First-principles data

When an O vacancy (charge 0; 2.5 Å into the amorphous SiO2 from the Si/SiO2 interface at the channel's lower face; nearest its centre are O at 2.0 Å, O at 2.4 Å and Si at 2.6 Å) in a stack of HfO2/SiO2 on Si(001) is calculated with PBEsol on HSE06 geometries (remark: atoms' shifts narrowly missed their lab check; one small model of the interface; atoms move off their sites), the initial-state Si 2p BE with the defect minus that without it, for one atom 2.9 Å from the defect center is -1.36 eV, the initial-state Si 2p BE with the defect minus that without it, for one atom 3.0 Å from the defect center is 0.12 eV, the initial-state O 1s BE with the defect minus that without it, for one atom 3.1 Å from the defect center is 0.06 eV, the initial-state O 1s BE with the defect minus that without it, for one atom 3.2 Å from the defect center is 0.18 eV, the initial-state Si 2p BE with the defect minus that without it, for one atom 3.3 Å from the defect center is 0.07 eV and the initial-state O 1s BE with the defect minus that without it, for one atom 3.3 Å from the defect center is 0.09 eV.
We ran PBEsol on HSE06 geometries on a Si dangling bond (backed by two Ge and one O) with added S (charge 0; spin moment 1 μB; 0.8 Å into the amorphous SiO2 from the Si0.75Ge0.25/SiO2 interface at the channel's lower face; nearest its centre are Si at 1.0 Å, S at 1.0 Å and O at 2.3 Å) in a stack of HfO2/SiO2 on Si0.75Ge0.25(001) strained to Si (remark: atoms' shifts narrowly missed their lab check; one small model of the interface; the alloy is an ordered stand-in) and found that its initial-state Si 2p BE with the defect minus that without it, for one atom 1.0 Å from the defect center is -0.11 eV, its initial-state O 1s BE with the defect minus that without it, for one atom 2.3 Å from the defect center is -0.27 eV, its initial-state Ge 2p BE with the defect minus that without it, for one atom 3.0 Å from the defect center is -0.07 eV, its initial-state Ge 2p BE with the defect minus that without it, for one atom 3.1 Å from the defect center is -0.05 eV, its initial-state O 1s BE with the defect minus that without it, for one atom 3.5 Å from the defect center is -0.21 eV and its initial-state O 1s BE with the defect minus that without it, for one atom 3.7 Å from the defect center is -0.28 eV.
When a Si dangling bond (backed by two N and one O) with B in place of the Si (charge 0; 4.0 Å into the amorphous Si4O5N2 from the interface; nearest its centre are B at 0.0 Å, O at 1.4 Å and N at 1.5 Å) in a stack of Si4O5N2-covered Si(001) is calculated with PBEsol on HSE06 geometries (remark: atoms' shifts narrowly missed their lab check; one small model of the interface), the initial-state Si 2p BE with the defect minus that without it, for one atom 3.1 Å from the defect center is 0.18 eV, the initial-state N 1s BE with the defect minus that without it, for one atom 3.2 Å from the defect center is 0.04 eV, the initial-state O 1s BE with the defect minus that without it, for one atom 3.4 Å from the defect center is -0.01 eV, the defect-induced initial-state O 1s binding-energy shift for one atom 3.7 Å from the defect center (lower-valued of 2 site types at that distance) is -0.01 eV, the defect-induced chemical shift of the oxygen 1s binding energy (initial state, one atom, higher-valued of 2 environments at 3.7 Å from the defect centre) is 0.05 eV and the mean initial-state N 1s core-electron binding energy shift (ΔCEBE) induced by the defect on 2 atoms lying 3.8 Å from its centre is 0.03 eV.
We ran PBEsol on HSE06 geometries on a Si vacancy with added 2 H (charge -1; spin moment 1 μB; 2.1 Å into the 4H-SiC from the interface; nearest its centre are H at 0.9 Å, H at 0.9 Å and C at 1.8 Å) in a stack of SiO2-covered 4H-SiC(11-20) (remark: atoms' shifts narrowly missed their lab check; one small model of the interface) and found that its defect-induced initial-state Si 2p binding-energy shift for one atom 3.0 Å from the defect center (lower-valued of 2 site types at that distance) is -0.70 eV, its defect-induced chemical shift of the silicon 2p binding energy (initial state, one atom, higher-valued of 2 environments at 3.0 Å from the defect centre) is -0.59 eV, its initial-state O 1s BE with the defect minus that without it, for one atom 3.1 Å from the defect center is -0.51 eV, its mean initial-state Si 2p core-electron binding energy shift (ΔCEBE) induced by the defect on 2 atoms lying 3.1 Å from its centre is -0.54 eV, its defect-induced initial-state Si 2p core-level shift averaged over 2 atoms at 3.2 Å from the defect centre, 3rd highest of the 3 groups at that distance is -0.76 eV and its initial-state Si 2p BE shift due to the defect for the atom with the 2nd highest of 3 distinct values 3.2 Å from its center is -0.61 eV.
We ran PBEsol on HSE06 geometries on a Si dangling bond (backed by three Si, a centre of the Pb family) (charge -1; 0.5 Å into the Si0.75Ge0.25 from the interface; nearest its centre are Si at 0.0 Å, Si at 2.3 Å and Si at 2.3 Å) in a stack of SiO2/Si0.75Ge0.25(110) stack with the Si0.75Ge0.25 coherently strained to silicon (remark: atoms' shifts narrowly missed their lab check; one small model of the interface) and found that its initial-state Si 2p BE with the defect minus that without it, for one atom 0.0 Å from the defect center is -0.96 eV, its mean initial-state Si 2p core-electron binding energy shift (ΔCEBE) induced by the defect on 3 atoms lying 2.3 Å from its centre is -0.48 eV, its initial-state O 1s BE with the defect minus that without it, for one atom 3.2 Å from the defect center is -0.42 eV, its initial-state O 1s BE with the defect minus that without it, for one atom 3.3 Å from the defect center is -0.45 eV, its defect-induced initial-state O 1s binding-energy shift for one atom 3.4 Å from the defect center (lower-valued of 2 site types at that distance) is -0.44 eV and its defect-induced O 1s core-level binding energy shift (initial-state approximation, mean of 2 atoms at 3.4 Å from the defect centre, higher-valued of 2 groups there) is -0.34 eV.
We ran PBEsol on HSE06 geometries on a Si vacancy with added 3 H (charge 0; spin moment 1 μB; 3.3 Å into the Si from the interface; nearest its centre are H at 1.1 Å, H at 1.2 Å and H at 1.2 Å) in a stack of SiO2 on (001) silicon (model 3) (remark: atoms' shifts narrowly missed their lab check; one small model of the interface) and found that its mean initial-state Si 2p core-electron binding energy shift (ΔCEBE) induced by the defect on 3 atoms lying 3.9 Å from its centre is -0.05 eV, its defect-induced initial-state Si 2p binding-energy shift for one atom 4.0 Å from the defect center (lower-valued of 2 site types at that distance) is -0.06 eV, its defect-induced chemical shift of the silicon 2p binding energy (initial state, one atom, higher-valued of 2 environments at 4.0 Å from the defect centre) is 0.02 eV, its initial-state O 1s BE with the defect minus that without it, for one atom 4.1 Å from the defect center is -0.01 eV, its mean initial-state Si 2p core-electron binding energy shift (ΔCEBE) induced by the defect on 3 atoms lying 4.1 Å from its centre is -0.09 eV and its initial-state Si 2p BE with the defect minus that without it, for one atom 4.2 Å from the defect center is -0.14 eV.
When an O vacancy (charge 0; 4.3 Å into the amorphous SiO2 from the interface; nearest its centre are Si at 1.2 Å, Si at 1.3 Å and O at 2.2 Å) in a stack of SiO2/GaN(1-100) interface is calculated with PBEsol on HSE06 geometries (remark: atoms' shifts narrowly missed their lab check; one small model of the interface), the initial-state Si 2p BE with the defect minus that without it, for one atom 1.2 Å from the defect center is -0.22 eV, the initial-state Si 2p BE with the defect minus that without it, for one atom 1.3 Å from the defect center is -0.26 eV, the mean initial-state O 1s core-electron binding energy shift (ΔCEBE) induced by the defect on 2 atoms lying 2.2 Å from its centre is -0.01 eV, the change in O 1s binding energy on introducing the defect (initial-state model, 2-atom average for the lower-valued of 2 kinds of site 2.4 Å from the defect centre) is -0.04 eV, the defect-induced chemical shift of the oxygen 1s binding energy (initial state, one atom, higher-valued of 2 environments at 2.4 Å from the defect centre) is 0.04 eV and the initial-state O 1s BE with the defect minus that without it, for one atom 2.6 Å from the defect center is -0.11 eV.